DFT results

TiPt2Se6 [P-3m1, No. 164], +2.4% biaxial strain in the (0001) plane; PBE+D3(BJ); volume: 20.9 Å³ per atom
LiScF4 [R-3m], at 1.5 GPa; GGA-PBE; volume: 11.2 Å³ per atom